DFT results

At the ωB97M-V//PBE0-D3(BJ) level, the gas-phase reaction Hf(NMe2)3(NEtMe) → Hf(NMe2)3 + NEtMe (remark: not checked against measurements) shows a bond dissociation enthalpy at 298 K of 397.0 kJ/mol, a Gibbs energy of reaction at 298 K and 1 bar of 339 kJ/mol, a Gibbs energy of reaction at 500 K and 1 bar of 298 kJ/mol and a Gibbs energy of reaction at 700 K and 1 bar of 258 kJ/mol. At the LAK on r²SCAN geometries level, an O atom (bonded to 1 In, 1 Ga and 2 Zn; 2.84 Å from the defect) at interstitial H (charge -1; as H on metal; nearest metals Zn at 1.7 Å, In at 1.9 Å, Zn at 2.3 Å, Zn at 2.9 Å and Ga at 3.1 Å) in In-Ga-Zn oxide (amorphous, 1:1:2 metal atomic ratio) (remark: such values missed their lab check; a learned potential made the glass; usually not the lowest form at this charge; includes a lasting rearrangement of the glass) shows a quadrupole coupling C_Q of ¹⁷O of 2.69 MHz. At the optB86b-vdW on r²SCAN geometries level, Cu on Mo's site in MoP (P-6m2) (remark: not checked against measurements) shows a solution energy (against bulk Cu and bulk Mo) of 2.36 eV. At the DFT-r2SCAN level, an O atom (bonded to 2 In and 1 Ga; 2.77 Å from the defect) at interstitial H (charge -1; as H on metal; nearest metals In at 1.9 Å, In at 2.0 Å, Ga at 3.2 Å, Ga at 3.3 Å and In at 3.3 Å) in In-Ga-Zn oxide (amorphous, 2:1:1 metal atomic ratio) (remark: not checked against measurements; a learned potential made the glass; usually not the lowest form at this charge; without the cell's charged background, about 0.2 eV higher per unit of positive charge; with the core hole its sign may differ) shows an initial-state O 1s binding-energy shift (relative to its element's mean in the defect-free film) of -0.19 eV and an initial-state O 1s binding-energy shift (relative to the same atom without the defect) of -0.20 eV. According to DFT-HSE06, ordinary Si–O bond in the vicinity of the interface of amorphous SiO₂ on amorphous InGaZnO₄ (0.4 Å into the amorphous InGaZnO4 from interface 1, total charge 0, reaction: Si-O + H2S → Si-SH + H-O) (remark: one path at one site in one model; not checked against measurements) has an energy of the initial state relative to the neutral site alone and H2S in the gas of 1.20 eV, an energy of the transition state relative to the neutral site alone and H2S in the gas of 4.76 eV and an energy of the final state relative to the neutral site alone and H2S in the gas of 2.58 eV. According to r²SCAN+rVV10, the band of the scissor of NH2 bonded to Si (one mode per cell) at the reacting site after the step NH3(g) → NH2* + H* (at two bonded surface atoms (bare Si and bare Si)) on otherwise H-covered Si(110) (1.3 nm² cell) (remark: the product may have lower forms) has a harmonic wavenumber of 1564 cm-1 and a harmonic wavenumber with D in place of H of 1164 cm-1. At the r²SCAN-D4//ωB97X-D3(BJ) level, an intermediate in the gas-phase ligand-exchange reaction In(CH₃)₃ + Al(CH₃)₂Cl → In(CH₃)₂Cl + Al(CH₃)₃ (in the singlet state, with the new bonds and those yet to be cleaved) (remark: not checked against measurements) shows an enthalpy at 298 K relative to the separated reactants of -89.5 kJ/mol. According to r²SCAN ΔSCF on HSE06 geometries, a Si atom (bonded to 2 O at 1.59 to 1.61 Å, 1 F at 1.61 Å and 1 Si at 2.38 Å; bonded to the added F; 0.6 Å into the Si from the interface) at a regular Si-Si bond with added 2 F (charge 0; 1.1 Å into the Si from the interface) in a stack of atomistic model 2 of SiO₂ on the (001) surface of silicon (remark: atoms' shifts narrowly missed their lab check; one small model of the interface; the frozen core made Si's shifts 12% too large in test molecules) has a core-level Si 2p binding-energy shift (relative to the same atom without the defect) of 1.02 eV. At the TASK level, near-interfacial V_O in an amorphous HfO₂/InGa₃Zn₂O₈ bilayer, both layers amorphous (2.0 Å deep in the a-HfO₂ layer measured from interface 2, bonded to 3 Hf) (remark: one site in one model; not converged with the cell's size; a charge may be bound only by the small cell; a lower structure may be missing; the same calculation in HSE06 missed its lab check) shows an effective correlation energy U (charge +1) of 0.15 eV. At the LAK on r²SCAN geometries level, an O atom (bonded to 1 Ga and 2 Zn; 3.39 Å from the defect) at interstitial H (charge +1; as a hydroxyl; nearest metals Zn at 2.3 Å, Zn at 2.3 Å, Zn at 2.6 Å, Zn at 2.6 Å and In at 2.8 Å) in a-InGaZnO₄ (remark: such values missed their lab check; a learned potential made the glass) shows a quadrupole coupling C_Q of ¹⁷O of 3.95 MHz. According to ωB97X-D3(BJ), an intermediate of the gas-phase ligand exchange Ru(Me-amd)2(CO)2 + BH3 → RuH(Me-amd)(CO)2 + BH2N(C(CH3)(NCH3))(CH3) (singlet, with both the old and the new bonds; Me-amd: N,N'-dimethylacetamidinate) has a Ru-N distance (bond that the reaction breaks) of 2.10 Å, a Ru-N Mayer bond order (bond that the reaction breaks) of 0.45, a B-H distance (bond that the reaction breaks) of 1.30 Å, a B-H Mayer bond order (bond that the reaction breaks) of 0.55, a Ru-H distance (bond that the reaction forms) of 1.71 Å and a Ru-H Mayer bond order (bond that the reaction forms) of 0.41. At the DFT-HSE06 level, Hf-site Ir in baddeleyite-type HfO₂ (μ_tot(q = 0) = 1 μB, μ_tot(q = -1) = 0 μB) shows a mass-weighted displacement ΔQ between the charge states (0/-1) of 1.80 amu^½ Å and a largest displacement of an atom between the charge states (0/-1) of 0.12 Å. At the ωB97X-D3(BJ) level, gaseous B(CH2SiMe3)Cl2⁻ (doublet, anion of: dichloro(trimethylsilylmethyl)borane) (remark: the ion is at best metastable) shows a zero-point energy of 3.919 eV. At the optB88-vdW//rev-vdW-DF2 level, the step Co(CH₃CH(CH₃)NCHCHNC(CH₃)CH₃)* → Co* + CH₃CH(CH₃)NCHCHNC(CH₃)CH₃* on the Al/Co-terminated CoAl(110) surface (remark: this method puts whole depositions too far uphill; the program warned about an electronic state) shows a reaction energy (each species adsorbed separately) of -0.23 eV. According to scalar-relativistic r²SCAN, an isolated pair of neutral Ti and Br atoms (lowest electronic state found) has a highest occupied orbital energy (2 Å apart) of -3.42 eV and a highest occupied orbital energy (2.2 Å apart) of -3.82 eV. According to DD-PBE0 on HSE06 geometries, N on O's site next to a vacancy of O in wurtzite ZnO (P63mc) (charge 0, spin 1/2, about Cs symmetry, nucleus: N with 4 Zn at 1.87 to 1.96 Å, part of the defect, 4.55 Å from the atom with the most spin) (remark: this charge is never the stable one) has an isotropic ¹⁴N hyperfine coupling a of 9.77 MHz, an axial ¹⁴N hyperfine coupling b (A∥ = a + 2b) of 3.60 MHz, a quadrupole coupling eQVzz/h of ¹⁴N of 0.98 MHz and a net spin on the atom (in its Voronoi cell) of 0.071 electrons.